Q: What does PBEsol on r2SCAN geometries give for an extra In atom in amorphous Ti35Al15N50 (relaxed from the largest voids, mean over sites) (remark: not checked against measurements; a learned potential made the glass)?
A: The solution energy (against bulk In) is 1.99 eV.